Calculated properties

* CoAl4B2O10 [P21/c], absolute temperature 300 K: r²SCAN+U κph ∥ a 11 W m⁻¹ K⁻¹, lattice thermal conductivity along the b axis 14 W m⁻¹ K⁻¹, c-axis lattice thermal conductivity 10 W m⁻¹ K⁻¹
* half-Heusler VCoSn [F-43m], at 300 K: r2SCAN meta-GGA lattice thermal conductivity (kL) 19 W m⁻¹ K⁻¹, κL (isotopically pure) 20 W m⁻¹ K⁻¹, phonon thermal conductivity for a grain size of 100 nm 12 W m⁻¹ K⁻¹, lattice contribution to the thermal diffusivity 8.1 mm²/s, CV/V 2.37 MJ/(m³ K), heat-capacity-weighted phonon–phonon linewidth in per cent of frequency 0.63
* PrPS [Pnma], absolute temperature 600 K: r2SCAN meta-GGA lattice thermal conductivity (kL) 2.9 W m⁻¹ K⁻¹, κL (isotopically pure) 2.9 W m⁻¹ K⁻¹, phonon thermal conductivity for a grain size of 100 nm 2.2 W m⁻¹ K⁻¹, lattice contribution to the thermal diffusivity 1.6 mm²/s, CV/V 1.79 MJ/(m³ K), heat-capacity-weighted phonon–phonon linewidth in per cent of frequency 2.2
* Ca3(BO3)P [P63/mmc], absolute temperature 300 K: r2SCAN meta-GGA κph ∥ a 3.2 W m⁻¹ K⁻¹, lattice thermal conductivity along the b axis 3.2 W m⁻¹ K⁻¹, c-axis lattice thermal conductivity 3.6 W m⁻¹ K⁻¹
* MgCdSe2 [R3m], absolute temperature 300 K: r²SCAN+rVV10 lattice thermal conductivity (kL) 7.4 W m⁻¹ K⁻¹, κL (isotopically pure) 7.7 W m⁻¹ K⁻¹, phonon thermal conductivity for a grain size of 100 nm 4.2 W m⁻¹ K⁻¹, lattice contribution to the thermal diffusivity 5.2 mm²/s, CV/V 1.43 MJ/(m³ K), heat-capacity-weighted phonon–phonon linewidth in per cent of frequency 1.4
* ZnSnSbAs [R3m], absolute temperature 300 K: r²SCAN+rVV10 lattice thermal conductivity (kL) 11 W m⁻¹ K⁻¹, κL (isotopically pure) 11 W m⁻¹ K⁻¹, phonon thermal conductivity for a grain size of 100 nm 5.2 W m⁻¹ K⁻¹, lattice contribution to the thermal diffusivity 7.8 mm²/s, CV/V 1.42 MJ/(m³ K), heat-capacity-weighted phonon–phonon linewidth in per cent of frequency 1.2
* Y2GeO4(CO3) [P-1], absolute temperature 600 K: r2SCAN meta-GGA κph ∥ a 2.2 W m⁻¹ K⁻¹, lattice thermal conductivity along the b axis 1.9 W m⁻¹ K⁻¹, c-axis lattice thermal conductivity 1.9 W m⁻¹ K⁻¹
* MnCr2TeO8 [Cmmm], absolute temperature 300 K: r²SCAN+U lattice thermal conductivity (kL) 37 W m⁻¹ K⁻¹, κL (isotopically pure) 38 W m⁻¹ K⁻¹, phonon thermal conductivity for a grain size of 100 nm 19 W m⁻¹ K⁻¹, lattice contribution to the thermal diffusivity 13 mm²/s, CV/V 2.87 MJ/(m³ K), heat-capacity-weighted phonon–phonon linewidth in per cent of frequency 0.61